{"compound": "Hf4Ir", "space_group": "Ibam", "method": "PET-OMat-S (machine-learned potential)", "remark": "without LO-TO splitting", "highest phonon wavenumber at q = 0 (without LO–TO splitting) [1/cm]": 213}
{"compound": "cubic lutetium pyrosilicate", "space_group": "Fd-3m", "method": "DFT (PBEsol)", "remark": "without LO-TO splitting", "highest phonon wavenumber at q = 0 (without LO–TO splitting) [1/cm]": 788}
{"compound": "rhombohedral ZrIn3La3Te8", "space_group": "R-3m", "method": "PET-OMAD-S (machine-learned potential)", "remark": "without LO-TO splitting", "highest phonon wavenumber at q = 0 (without LO–TO splitting) [1/cm]": 165}
{"compound": "CaCd2O3", "space_group": "Cmmm", "method": "DFT (PBEsol)", "remark": "without LO-TO splitting", "highest phonon wavenumber at q = 0 (without LO–TO splitting) [1/cm]": 627}